When an O atom (bonded to 1 In and 2 Ga at 1.81 to 2.21 Å) in amorphous InGaO_x (In/Ga = 1/1) (pristine, quenched model 8) is calculated with HSE06 on r²SCAN geometries (remark: such values missed their lab check; a learned potential made the glass), the oxygen-17 quadrupolar coupling C_Q is 6.02 MHz. When an O atom (bonded to 4 Zn; 2.76 Å from the defect) at interstitial H (charge -1; as H on metal; nearest metals Zn at 1.7 Å, Zn at 1.7 Å, Zn at 2.2 Å, Zn at 2.8 Å and Zn at 3.4 Å) in amorphous Ga-Zn oxide (Ga:Zn = 1:5) is calculated with LAK on r²SCAN geometries (remark: such values missed their lab check; a learned potential made the glass; usually not the lowest form at this charge), the oxygen-17 quadrupolar coupling C_Q is -1.78 MHz. When an O atom (bonded to 3 In; 3.59 Å from the defect) at an O vacancy holding one H (charge +1; as H on metal; the missing O was bonded to 2 In, 1 Ga and 1 Zn; nearest metals Ga at 1.8 Å, Zn at 2.3 Å, In at 2.6 Å, In at 2.9 Å and In at 3.1 Å) in amorphous In-Ga-Zn oxide (In:Ga:Zn = 3:1:1) is calculated with HSE06 on r²SCAN geometries (remark: such values missed their lab check; a learned potential made the glass), the oxygen-17 quadrupolar coupling C_Q is 4.50 MHz. When an O atom (bonded to 3 Zn; 2.51 Å from the defect) at an O vacancy holding one H (charge -1; as H on metal; the missing O was bonded to 2 Ga and 1 Zn; nearest metals Ga at 1.7 Å, Ga at 2.0 Å, Zn at 2.2 Å, Ga at 3.6 Å and Ga at 3.6 Å) in amorphous GaZnO_x (Ga/Zn = 1/1) is calculated with r2SCAN meta-GGA (remark: such values missed their lab check; a learned potential made the glass; metals trap two of the electrons), the oxygen-17 quadrupolar coupling C_Q is 3.62 MHz and the electric-field-gradient (EFG) asymmetry η is 0.58. When an O atom (bonded to 2 In and 2 Ga; 3.87 Å from the defect) at interstitial H (charge +1; as a hydroxyl; nearest metals Ga at 2.2 Å, In at 2.6 Å, In at 3.0 Å, Ga at 3.1 Å and In at 3.2 Å) in amorphous In-Ga oxide (In:Ga = 3:1) is calculated with LAK on r²SCAN geometries (remark: such values missed their lab check; a learned potential made the glass), the oxygen-17 quadrupolar coupling C_Q is -2.12 MHz. When an O atom (bonded to 3 Ga; 2.69 Å from the defect) at an O vacancy holding one H (charge +1; as H on metal; the missing O was bonded to 3 Ga; nearest metals Ga at 1.8 Å, Ga at 2.0 Å, Ga at 2.1 Å, Ga at 3.1 Å and Ga at 3.6 Å) in amorphous InGaO_x (In/Ga = 1/5) is calculated with HSE06 on r²SCAN geometries (remark: such values missed their lab check; a learned potential made the glass; the sign means little, as η is near 1), the oxygen-17 quadrupolar coupling C_Q is 4.35 MHz. We ran r2SCAN meta-GGA on an O atom (bonded to 3 Ga at 1.87 to 1.93 Å) in amorphous GaZnO_x (Ga/Zn = 5/1) (pristine, quenched model 7) (remark: such values missed their lab check; a learned potential made the glass) and found that its oxygen-17 quadrupolar coupling C_Q is 5.62 MHz and its electric-field-gradient (EFG) asymmetry η is 0.28. When an O atom (bonded to 2 Ga and 1 Zn; 3.02 Å from the defect) at an O vacancy (charge 0; the missing O was bonded to 1 Ga and 3 Zn; nearest metals Zn at 1.2 Å, Ga at 1.4 Å, Zn at 3.0 Å, Zn at 3.2 Å and Ga at 3.2 Å) in amorphous In-Ga-Zn-O (In:Ga:Zn = 1:3:2) is calculated with HSE06 on r²SCAN geometries (remark: such values missed their lab check; a learned potential made the glass; includes a lasting rearrangement of the glass), the oxygen-17 quadrupolar coupling C_Q is 4.23 MHz.